## Ba3STeSe (P2/m), 1 + 1 superlattice
r2SCAN meta-GGA results
ΔE_f: -2.3 eV/atom

## Ge3Si3Y2 (Amm2, #38), (1+1) SL
AM05 results
remark: doubtful: it includes the strain energy of another functional's geometry
ΔE_f: -0.5 eV/atom

## TaPt3 (P-6m2)
AM05 results
remark: doubtful: it includes the strain energy of another functional's geometry
ΔE_f: -0.3 eV/atom

## HfNi4Pt (F-43m, #216)
SCAN+rVV10 results
remark: doubtful: it includes the strain energy of another functional's geometry
ΔE_f: -0.6 eV/atom

## Au2TaWZr4 (P4/mmm, #123), (1+1) SL
rev-vdW-DF2 results
ΔE_f: -0.3 eV/atom

## CaCsMgRbSb2 (Pmm2, #25), (1+1) SL
r2SCAN meta-GGA results
ΔE_f: -0.9 eV/atom

## BaSr3In4As4 (I4mm)
r2SCAN meta-GGA results
ΔE_f: -0.9 eV/atom

## CaCuBi (F-43m)
DFT (PBEsol) results
ΔE_f: -0.5 eV/atom

## BeCu2S2Se2Si (Amm2, #38), (3+3) SL
PET-MAD-S 1.6 (machine-learned potential) results
ΔE_f: -0.6 eV/atom

## Co2GeHfSi (I4mm, #107), (3+3) SL
BEEF-vdW results
ΔE_f: -0.5 eV/atom

## HfN2Sc (P4/mmm, #123)
AM05 results
remark: doubtful: it includes the strain energy of another functional's geometry
ΔE_f: -2.0 eV/atom

## A15 GeMo3
DFT-LDA results
remark: doubtful: it includes the strain energy of another functional's geometry
ΔE_f: -0.2 eV/atom
lab value: formation enthalpy -21 kJ/mol